Computed values

Task: estimate the r²SCAN+rVV10 result for the etch step (*Si)2(*SiCl)Si• + COF2(g) → (*Si)2(*SiCl)SiF + COF(g) (the dangling bond taking F from COF2) on Si(100)(2×1) with two Cl atoms per dimer (one on each Si) (lateral cell size: 1.18 nm²) (remark: not checked against measurements).
Answer: reaction energy (from the separated reactants to the separated products) -0.46 eV, reaction energy (from the separated reactants to the adsorbed products, before desorption) -0.63 eV and desorption energy of the gaseous product 0.17 eV

Q: What does r2SCAN give for a Zn atom (bonded to 4 O; 3.36 Å from the defect) at an O vacancy holding two H (charge 0; as two H on metals; the missing O was bonded to 1 Ga and 3 Zn; nearest metals Zn at 2.0 Å, Zn at 2.1 Å, Ga at 2.6 Å, Zn at 2.8 Å and Zn at 3.3 Å) in amorphous indium gallium zinc oxide with an atomic ratio of In:Ga:Zn = 1:3:6 (remark: not checked against measurements; a learned potential made the glass; with the core hole its sign may differ)?
A: The initial-state Zn 1s binding-energy shift (relative to its element's mean in the defect-free film) is 0.45 eV and the initial-state Zn 1s binding-energy shift (relative to the same atom without the defect) is 0.08 eV.

Task: estimate the harmonic transition-state theory on r²SCAN+rVV10//rev-vdW-DF2 result for splitting of Al(CH<sub>3</sub>)<sub>2</sub>Cl* into co-products Al(CH<sub>3</sub>)Cl* and CH<sub>3</sub>* on the (111) face of rhodium (remark: the same calculation in rev-vdW-DF2 missed its lab check on barriers; it probably has a faster way to split; the slab's lower magnetic state isn't used).
Answer: log10 of the forward rate constant in s⁻¹ (200 °C) 12.2, log10 of the forward rate constant in s⁻¹ (300 °C) 12.2, log10 of the forward rate constant in s⁻¹ (400 °C) 12.2, log10 of the backward rate constant in s⁻¹ (300 °C, per site at unit coverages) 9.2 and log10 of the reaction probability per collision from the gas (300 °C) 0.0

Task: estimate the transition-state theory on HSE06-D3(BJ)//r²SCAN+rVV10 result for the reaction 2 N (adatoms) → N2(g) (desorption of a group V dimer) at two adatoms in neighbouring hollows (bare N and bare N) on clean InN(0001) with N adatoms (not counting the cost of moving one adatom there from the 2×2 pattern, 1.30 nm² cell) (remark: not checked against measurements; a spin crossing wasn't calculated; its electronic state is in doubt).
Answer: log10 of the rate constant of crossing the barrier in s⁻¹ (400 °C) -1.9, log10 of the rate constant of crossing the barrier in s⁻¹ (550 °C) 1.0 and log10 of the rate constant of crossing the barrier in s⁻¹ (700 °C) 3.0

Task: estimate the HSE06 on r²SCAN geometries result for an O atom (bonded to 3 Ga at 1.81 to 2.03 Å) in a-Ga<sub>2</sub>O<sub>3</sub> (defect-free quenched configuration #3) (remark: such values missed their lab check; a learned potential made the glass).
Answer: quadrupole coupling C_Q of ¹⁷O 4.88 MHz

Q: What does LAK on r²SCAN geometries give for an In atom (bonded to 5 O and 1 H; to 5 O without the defect; 2.00 Å from the defect) at interstitial H (charge -1; as H on metal; nearest metals In at 1.8 Å, In at 2.0 Å, Ga at 2.8 Å, In at 3.0 Å and Ga at 3.7 Å) in amorphous In-Ga oxide (In:Ga = 3:1) (remark: such values missed their lab check, which had only other elements; a learned potential made the glass; usually not the lowest form at this charge)?
A: The quadrupole coupling C_Q of ¹¹⁵In is 276 MHz.

Q: What does r2SCAN give for In on Si's site in alpha-MoSi2 (I4/mmm) (remark: not checked against measurements)?
A: The lowest principal value of the elastic dipole (positive if it expands the crystal) is 9.3 eV, the middle principal value of the elastic dipole (positive if it expands the crystal) is 9.3 eV and the highest principal value of the elastic dipole (positive if it expands the crystal) is 19.5 eV.

Task: estimate the HSE06 + transition-state theory with a kT/h prefactor result for the Si_3≡Si• defect near the interface of SiO<sub>2</sub> on Si-strained Si<sub>0.75</sub>Ge<sub>0.25</sub>(001) (0.8 Å into the Si0.75Ge0.25 from interface 2, total charge 0, reaction: Si-H + H′2 → Si-H′ + HH′) (remark: one path at one site in one model; this method missed its lab check).
Answer: log10 of the zero-point-corrected forward rate per second (at 125 °C) -17.8, log10 of the zero-point-corrected forward rate per second (at 400 °C) -5.0, log10 of the zero-point-corrected reverse rate per second (at 125 °C) -17.8 and log10 of the zero-point-corrected reverse rate per second (at 400 °C) -5.0

Task: estimate the r²SCAN+rVV10//rev-vdW-DF2 result for the reaction Ta(N(CH3)2)2(NH3)* → Ta(N(CH3)2)2(NH2)* + H* on N-terminated ε-TaN(10-11) (remark: the same calculation in rev-vdW-DF2 missed its lab check).
Answer: activation barrier from the adsorbed reactant 0.66 eV

Task: estimate the transition-state theory on r²SCAN+rVV10 result for the reaction O-H* + HfCp2Me2 → O-Hf(C5H5)2Me* + CH4 (HfCp2Me2 = bis(cyclopentadienyl)dimethylhafnium) at a full inhibitor layer of aniline (bound by aniline + OH* → C6H6N* + H2O; 4.2 per nm²) on a-HfO<sub>2</sub> with a surface OH coverage of 6.7 per nm² (1.19 nm² supercell, gas pressure 10 Pa) (remark: not checked against measurements; from a constrained structure, not a true saddle; one patch of a glass that a learned potential made; the final products' energy is unknown; with estimated vibrations).
Answer: log10 of the net rate per site in s⁻¹, ignoring competing reactions (150 °C) -65.2, log10 of the net rate per site in s⁻¹, ignoring competing reactions (250 °C) -53.2 and log10 of the net rate per site in s⁻¹, ignoring competing reactions (350 °C) -45.1

Q: What does scalar-relativistic MP2 give for an isolated pair of neutral P and Cd atoms (lowest electronic state found, relative to the separate atoms) (remark: not checked against measurements)?
A: The interaction energy (0.25 Å apart) is 7756.0 eV, the interaction energy (0.3 Å apart) is 5158.7 eV, the interaction energy (0.35 Å apart) is 3586.8 eV, the interaction energy (0.4 Å apart) is 2516.7 eV, the interaction energy (0.45 Å apart) is 1806.5 eV and the interaction energy (0.5 Å apart) is 1331.8 eV.

Task: estimate the ωB97M-V//ωB97X-D3(BJ) result for gaseous MoCl4(NMe2)⁻ (triplet, anion of: tetrachloro(dimethylamido)molybdenum) (remark: the singlet is spin-contaminated, so the true gap is probably about twice this).
Answer: electronic energy of the singlet relative to the triplet 0.36 eV